oxygen vacancy near the interface of nitridation-treated SiO2 on the polar surfaces of 4H-SiC, 3.9 Å into the amorphous SiO2 film, measured from interface 1 (Si-polar (0001) surface of 4H-SiC in contact with nitrided SiO2), site with 2-fold coordination to Si / HSE06 (remark: one site in one model; shallow levels aren't counted) / equilibrium charge state for EF = E_VBM of 4H-SiC: 2 e / stable charge state for EF at the 4H-SiC conduction band minimum: 0.00 e
β-Ga2O3 (#12), Ca_i center, in the lowest-lying minimum on its diffusion path / r2SCAN (remark: a rival form or path lies close; not checked against measurements) / trace of the relaxation volume tensor for q = +2, EF at the VBM: 18.5 Å³ / relaxation volume of the defect with charge +2, electron chemical potential at the CBM: 32.9 Å³
(2×1)-reconstructed Si(100) surface with one Si–OH and one Si–H per dimer, all Si–OH on the same side of the row, O atom (in CO2; bonded to C, and to Si of the surface) of reacted CO2 (inserted into a surface Si-Si bond), adsorption density 0.85 nm⁻² / PBEsol ΔSCF on r2SCAN+rVV10 geometries (remark: not checked against measurements; other products may be lower) / O 1s binding energy minus that of O bonded to C in gaseous CO2: -4.80 eV
Ir on Pt's site beside a vacancy of S in free-standing monolayer 1T-PtS2 / rev-vdW-DF2 (remark: not checked against measurements) / E_bind (positive means attraction) for neutral defects: 0.18 eV
bare Co(0001) surface, bis(ethylcyclopentadienyl)ruthenium adsorbed on a full inhibitor layer of 3-hexyne (bound by hexyne → C6H9* + ½ H2; 3.4 per nm²), less one molecule per cell,, 1.47 nm² supercell / r2SCAN+rVV10 (remark: not checked against measurements) / ΔE_ads for the molecularly adsorbed state (negative = stable): -0.82 eV
one adsorbed W atom on an Ru(0001) substrate, without surface reaction / PBEsol (remark: the same calculation in r2SCAN+rVV10 missed its lab check) / binding energy relative to the free atom (positive = bound): 7.65 eV
isolated slab with 4 metal-atom layers built from bulk P42/nmc ZrO2 in the (101) orientation, Miller indices referred to a 3.6 × 3.6 × 5.2 Å cell, clean surface / one-shot HSE06 on r2SCAN+rVV10 orbitals and geometries (remark: not checked against measurements) / γ_surf (mean of both faces): 1.16 J/m2 / relative energy with the bulk monoclinic (P21/c) phase set to zero: 507.2 meV per cation / E_rel of the parent crystal (reference: bulk monoclinic P21/c): 96.6 meV per cation
YRh2 (Fd-3m), r2SCAN structure / r2SCAN + SOC + Boltzmann transport with a constant mean free path (remark: the same calculation in r2SCAN missed its lab check) / apparent carrier density 1/(e·abs(⟨RH⟩)) at 295 K: 2.67 ×10²² cm⁻³ / carrier Hall mobility normalised to a mean free path of 1 nm at 295 K: 1.39 cm²/Vs
CoSi2 (#225), freestanding 1.84 nm (111) film, conduction along [1-21] at 300 K, slab of 18 atomic layers cleaved to leave Si 0.77 Å above the underlying Co plane on each face, ordered array of 8.2 O adatoms per nm² on the upper face / RPBE on rescaled r2SCAN geometries (remark: not checked against measurements) / ballistic conductance per unit width: 17.4 G₀/nm / G_ballistic/A: 0.722 ×10¹⁵ S/m² / ratio of ballistic conductance per cross-sectional area to that of the bulk: 0.905 / conductivity relative to bulk at the same constant relaxation time: 0.681 / ballistic conductance normalized to the clean-film value in the same crystallographic direction: 0.908
CCHCHC(a) → CHCHC(a) + C(a) on the molybdenum (321) surface / harmonic transition-state theory on optB88-vdW//rev-vdW-DF2 (remark: the same calculation in rev-vdW-DF2 missed its lab check on barriers) / log10(kf/s⁻¹) at 200 °C: 4.4 / log10(kf/s⁻¹) at 300 °C: 5.9 / log10(kf/s⁻¹) at 400 °C: 7.0 / log10(k_rev/s⁻¹) at 300 °C, per site at unit coverages: 4.8
amorphous InGaZnO4 of low density (4.75 g/cm³), O atom (bonded to 2 In and 1 Ga; 3.56 Å from the defect) at interstitial H (charge -1; as H on metal; nearest metals In at 1.7 Å, Zn at 2.8 Å, Ga at 3.6 Å and Ga at 3.8 Å) / LAK on r2SCAN geometries (remark: such values missed their lab check; a learned potential made the glass; usually not the lowest form at this charge) / electric quadrupole coupling constant C_Q of the O-17 nucleus: 4.65 MHz
Si3N4, recoiling N atom, β-Si3N4 structure, off the threefold axes, bonded to 3 Si, 182-atom cell at 0 K, kicked along [-0.17 0.03 0.14 1], 56° from pointing at a bonded neighbour, on a line that passes 1.4 Å from the Si atom 1.0 Å ahead, one trajectory after a recoil of 20.6 eV / RPBE on r2SCAN geometries (remark: not checked against measurements) / stored defect energy after relaxation: 9.27 eV
the aqueous half-reaction [Cu(C2H4NO2)(H2O)4]⁺ + e⁻ ⇌ [Cu(C2H4NO2)(H2O)] + 3 H2O, ligand, in any protonation state: glycinate / ωB97M-V/SMD//B3LYP-D4 with 12 explicit outer waters (remark: the method's mean absolute error on like measurements is 0.19 V) / standard reduction potential E° versus the standard hydrogen electrode: -0.09 V
gas-phase reaction Ti(MeCp)(OH)3 → Ti(MeCp)(OH)2 + OH / CCSD(T)//PBE0-D3(BJ) (remark: not checked against measurements) / bond dissociation enthalpy, ΔH_298: 402.5 kJ/mol
gas-phase bond fission of SnF2 yielding SnF + F / CCSD(T)//ωB97X-D3(BJ) (remark: not checked against measurements) / bond cleavage energy at 0 K: 5.26 eV
bare TiN(100) versus amorphous SiO2 with 4.1 OH per nm², initial uptake of (benzene)(1,3-cyclohexadiene)ruthenium after the inhibitor butanethiol (100 Pa; a full layer wherever it stays), precursor at 10 Pa / transition-state theory on rev-vdW-DF2//r2SCAN+rVV10 (no better than guessing on published processes) (remark: this method missed its lab check on sticking probabilities; first steps on ideal surfaces, not a film's selectivity; one patch of a glass that a learned potential made; the limits are for a further step that takes 1 s or no time; the slab has a lower form; this approach missed its lab check on selectivity; uptake on SiO2 may be too low; uptake on TiN(100) may be too low) / lower bound of log10 of the TiN(100)-to-SiO2 uptake-rate ratio at 150 °C: -69.1 / lower bound of log10 of the TiN(100)-to-SiO2 uptake-rate ratio at 250 °C: -55.8 / lower bound of log10 of the TiN(100)-to-SiO2 uptake-rate ratio at 350 °C: -46.7 / log10(r_TiN(100)/r_SiO2) upper bound (150 °C): -65.7 / log10(r_TiN(100)/r_SiO2) upper bound (250 °C): -50.5 / log10(r_TiN(100)/r_SiO2) upper bound (350 °C): -40.1